DFT results

Calculations on Pb substituting for In in InGaS2 (space group R3m) (1 in 7) with PBE+D3(BJ) yield an energy of substitution of 1.6 eV.
Calculations on a substitutional zinc impurity at the aluminum site (site 2 of 2) in GaAlO3 (space group R3) (1 in every 8 substituted) with PBEsol yield an energy of substitution of 5.9 eV.
Calculations on Se substituting for As (site 4 of 4) in In2Al3As4Sb (space group Cm) (1 in 12) with vdW-DF-cx (remark: doubtful: it includes the strain energy of another functional's geometry) yield an energy of substitution of 0.3 eV.
Calculations on Si substituting for C (site 1 of 2) in HfTa2C3 (space group Immm) (under -1.5% of biaxial strain in the (001) plane ({110} on the underlying cubic axes), 1 in 15) with PET-OMat-S (machine-learned potential) yield an energy of substitution of 4.3 eV.
Calculations on a substitutional arsenic impurity at the silicon site in Hf2Zr2Si4Se3S (space group Cm) (1 in every 16 substituted) with LDA (remark: doubtful: it includes the strain energy of another functional's geometry) yield an energy of substitution of 0.2 eV.
Calculations on a substitutional zinc impurity at the lithium site in LiC6 (space group Cmmm) (1 in every 4 substituted) with SevenNet-0 (machine-learned potential) yield an energy of substitution of 2.5 eV.
Calculations on B substituting for C in TaSiC2 (space group P-4m2) (1 in 16) with MACE-MPA-0 (machine-learned potential) yield an energy of substitution of 1.0 eV.
Calculations on a substitutional indium impurity at the magnesium site (4-fold site) in Mg2Hf3O8 (space group P63mc) (1 in every 4 substituted) with r2SCAN (remark: doubtful) yield an energy of substitution of 4.5 eV.
With PET-MAD-S 1.6 (machine-learned potential), we obtain for a substitutional tungsten impurity at the hafnium site (site 1 of 3) in Hf3P2 (space group Pnma) (1 in every 24 substituted) an energy of substitution of 2.0 eV.
Calculations on a substitutional antimony impurity at the magnesium site in MgCdTe2 (space group P3m1) (1 in every 9 substituted) with LDA (remark: doubtful: it includes the strain energy of another functional's geometry) yield an energy of substitution of 3.5 eV.
Calculations on a substitutional antimony impurity at the germanium site in Ti4Si3Ge (space group Fmmm) (1 in every 4 substituted) with WC (remark: doubtful: it includes the strain energy of another functional's geometry) yield an energy of substitution of 1.1 eV.
With SevenNet-l3i5 (machine-learned potential), we obtain for a substitutional sulfur impurity at the fluorine site (next to 3 Ca, 6 F and 1 Pb) in Ca3PbF8 (space group Cmmm) (1 in every 16 substituted) an energy of substitution of 5.8 eV.
Calculations on a substitutional iron impurity at the copper site in θ-CuGa2 (1 in every 8 substituted) with MACE-MPA-0 (machine-learned potential) yield an energy of substitution of -0.1 eV.
With MACE-MPA-0 (machine-learned potential), we obtain for a substitutional tungsten impurity at the titanium site in α2-Ti3Ga (1 in every 18 substituted) an energy of substitution of 0.2 eV.
Calculations on a substitutional sulfur impurity at the nitrogen site in Hf2CN (space group R-3m) (1 in every 7 substituted) with r2SCAN (remark: doubtful) yield an energy of substitution of 2.4 eV.
With PBE, we obtain for Sn substituting for Al (5-fold site) in Al2SiO5 (space group Pnnm) (1 in 8) (remark: doubtful) an energy of substitution of 6.5 eV.
With r2SCAN+rVV10, we obtain for As substituting for Se (site 2 of 5) in Ta2W2Se5Te3 (space group P3m1) (1 in 15) (remark: doubtful: it includes the strain energy of another functional's geometry) an energy of substitution of 1.8 eV.
With RPBE, we obtain for Au substituting for Cu (site 2 of 2) in Cu3CdAl8 (space group Cmmm) (1 in 6) (remark: doubtful: it includes the strain energy of another functional's geometry) an energy of substitution of -0.8 eV.
Calculations on a substitutional bismuth impurity at the tin site in GeSiCSn (space group P3m1) (1 in every 9 substituted) with PET-OMat-S (machine-learned potential) yield an energy of substitution of 1.4 eV.
Calculations on a substitutional fluorine impurity at the oxygen site in cuprite-type silver oxide (1 in every 8 substituted) with vdW-DF-cx (remark: doubtful) yield an energy of substitution of -0.2 eV.
With PBE, we obtain for N substituting for Se in NiAsSe (space group P213) (1 in 8) an energy of substitution of 2.7 eV.
Calculations on a substitutional cadmium impurity at the gallium site in YGa2 (space group P6/mmm) (1 in every 16 substituted) with SevenNet-l3i5 (machine-learned potential) (remark: doubtful: it relaxed to a cell whose proportions differ from the given one's by over 8%) yield an energy of substitution of 0.8 eV.
Calculations on a substitutional cadmium impurity at the aluminum site in GaAlAsSb (space group P3m1) (1 in every 9 substituted) with PBEsol (remark: doubtful) yield an energy of substitution of 0.9 eV.
Calculations on a substitutional boron impurity at the germanium site in Ge2As2Te5 (space group P-3m1) (1 in every 8 substituted) with rev-vdW-DF2 (remark: doubtful) yield an energy of substitution of 2.4 eV.